With PBE+D3(BJ), we obtain for a (001)-oriented surface of sulphur [Cmmm] (10.3 Å slab) a mean density of states in a window of roughly ±0.2 eV centred on EF of 0.452 states/eV per atom.

With DFT (PBEsol), we obtain for Ge1 Si1 Ti1 Zr1 [P21/m] a mean density of states in a window of roughly ±0.2 eV centred on EF of 0.362 states/eV per atom.

Calculations on a (0001) slab of metallic lead (ca. 12 Å thick, outermost lead exchanged for cadmium) with PBEsol+SOC yield a mean density of states in a window of roughly ±0.2 eV centred on EF of 0.424 states/eV per atom.

With rev-vdW-DF2, we obtain for the (100) surface of WP2 [C2/m] (11.2 Å film) a mean density of states in a window of roughly ±0.2 eV centred on EF of 0.476 states/eV per atom.

With DFT (r2SCAN), we obtain for the (111) surface of δ-TiH2 [Fm-3m] (23.0 Å film) a mean density of states in a window of roughly ±0.2 eV centred on EF of 0.596 states/eV per atom.

Calculations on the (10-10) surface of LaPd2Zn [P63/mmc] (7.6 Å film) with DFT (PBEsol) yield a mean density of states in a window of roughly ±0.2 eV centred on EF of 0.571 states/eV per atom.

Calculations on Al2 Co1 Ni1 [Pmc21] with DFT (PBEsol) yield a mean density of states in a window of roughly ±0.2 eV centred on EF of 0.648 states/eV per atom.

With DFT (PBE), we obtain for a (11-20) slab of Co1 Fe1 (around 9 Å in thickness) (remark: doubtful: a missing or small moment may come from starting with too little spin, or none) a mean density of states in a window of roughly ±0.2 eV centred on EF of 2.447 states/eV per atom.

Calculations on a (0001)-oriented surface of Mn3 Sn1 [P63/mmc] (4.2 Å slab) with RPBE yield a mean density of states in a window of roughly ±0.2 eV centred on EF of 1.187 states/eV per atom, an electron spin polarization in an energy window around EF of 10.54 % and a maximum spin magnetic moment on a single atom of 3.114 μ_B.

With DFT (PBE), we obtain for a (010) slab of Mo1 Ta1 W1 (approximately 14 Å thick, indexed in the unit cell of the ordered structure) a mean density of states in a window of roughly ±0.2 eV centred on EF of 0.654 states/eV per atom.

With DFT (LDA), we obtain for a (10-10)-oriented surface of Ca1 Ga2 [P63/mmc] (7.7 Å slab) (remark: doubtful) a mean density of states in a window of roughly ±0.2 eV centred on EF of 0.761 states/eV per atom.

Calculations on a 2D sheet of Mo1 Nb1 S4 [Cm] (1-layer-thick film) with DFT (r2SCAN) yield a mean density of states in a window of roughly ±0.2 eV centred on EF of 0.448 states/eV per atom.

Calculations on a (010)-oriented surface of C54 titanium digermanide (6.4 Å slab) with DFT (PBEsol) yield a mean density of states in a window of roughly ±0.2 eV centred on EF of 0.514 states/eV per atom.

With WC, we obtain for a (11-20)-oriented surface of kotulskite (palladium monotelluride) (10.5 Å slab) a mean density of states in a window of roughly ±0.2 eV centred on EF of 0.572 states/eV per atom.

Calculations on a (110)-oriented surface of B4 Co1 Mn1 [Pmm2] (4.7 Å slab) with DFT (r2SCAN) yield a mean density of states in a window of roughly ±0.2 eV centred on EF of 0.443 states/eV per atom.

With DFT (LDA), we obtain for Co1 Mn2 Ni1 [P4/mmm] a mean density of states in a window of roughly ±0.2 eV centred on EF of 1.109 states/eV per atom, an average band velocity magnitude at EF of 2.360 10⁵ m/s, an electron spin polarization in an energy window around EF of 29.90 % and a maximum spin magnetic moment on a single atom of 3.002 μ_B.

With DFT (PBE), we obtain for Cu4 Ni1 [C2/m] a mean density of states in a window of roughly ±0.2 eV centred on EF of 0.475 states/eV per atom.

Calculations on a 2D sheet of Ta1 Te4 V1 [P2/m] (N = 2 layers) with DFT (PBE) yield a mean density of states in a window of roughly ±0.2 eV centred on EF of 0.496 states/eV per atom, an electron spin polarization in an energy window around EF of 17.33 % and a maximum spin magnetic moment on a single atom of 1.885 μ_B.

With DFT (PBEsol), we obtain for Hf2 Ni1 Ru1 [P4/mmm] a mean density of states in a window of roughly ±0.2 eV centred on EF of 0.698 states/eV per atom, an average band velocity magnitude at EF of 4.092 10⁵ m/s, a Hill shear modulus of 68.60 GPa, a VRH-averaged elastic modulus E of 182.7 GPa, an elastic tensor component C11 of 302.1 GPa and an elastic tensor component C12 of 121.7 GPa.

With DFT (PBEsol), we obtain for a (110)-oriented surface of L21 MnNi2Sb (8.4 Å slab) a mean density of states in a window of roughly ±0.2 eV centred on EF of 0.636 states/eV per atom, an electron spin polarization in an energy window around EF of -7.42 % and a maximum spin magnetic moment on a single atom of 3.739 μ_B.

Calculations on KNaAu2 [P4/mmm] with DFT (PBE) yield a mean density of states in a window of roughly ±0.2 eV centred on EF of 0.150 states/eV per atom and an average band velocity magnitude at EF of 6.462 10⁵ m/s.

With DFT (PBEsol), we obtain for a (100)-oriented surface of θ-Al2Cu (12.1 Å slab) (remark: doubtful) a mean density of states in a window of roughly ±0.2 eV centred on EF of 0.376 states/eV per atom.

Calculations on a (10-10) slab of titanium(II) sulfide (ca. 8 Å thick, outermost sulfur exchanged for tellurium) with DFT (LDA) yield a mean density of states in a window of roughly ±0.2 eV centred on EF of 1.434 states/eV per atom and a maximum spin magnetic moment on a single atom of 0.000 μ_B.

With DFT (PBEsol), we obtain for the (11-20) surface of SnGe [P63/mmc] (9.7 Å film) a mean density of states in a window of roughly ±0.2 eV centred on EF of 0.532 states/eV per atom.